{"formula": "SnBi2Sb2Te7", "sg": "P3m1, #156", "xc": "GLLB-SC", "calculated band gap [eV]": 0.4}
{"formula": "Li8HfO6", "sg": "R-3, #148", "xc": "hybrid DFT (HSE06)", "calculated band gap [eV]": 7.2}
{"formula": "ThGeTe", "sg": "I4/mmm, #139", "xc": "AM05", "calculated band gap [eV]": 0.0}
{"formula": "LuScTi2O7", "sg": "C2/m, #12", "xc": "DFT (r2SCAN)", "calculated band gap [eV]": 4.2}
{"formula": "ordered Ta0.75Nb0.25", "sg": "Fm-3m, #225", "xc": "DFT-PBEsol", "calculated band gap [eV]": 0.0}
{"formula": "ordered In0.25Ga0.75Te0.5Se0.5", "sg": "P3m1, #156", "xc": "r2SCAN+D3(BJ)-ATM", "calculated band gap [eV]": 0.6}
{"formula": "TiS2", "sg": "P-3m1, #164", "case": "using the TiSe2 cell parameters", "xc": "DFT (LDA)", "remark": "doubtful: the gap is so narrow that the bands may be crossed or inverted", "calculated band gap [eV]": 0.0, "lab value": "unstrained TiS2 (C6, P-3m1): optical gap 0.7 eV (298 K, Ti1+xS2, x near 0)"}
{"formula": "ordered W0.25Mo0.75S2", "sg": "P-6m2, #187", "xc": "HSE06@PBE", "calculated band gap [eV]": 1.3}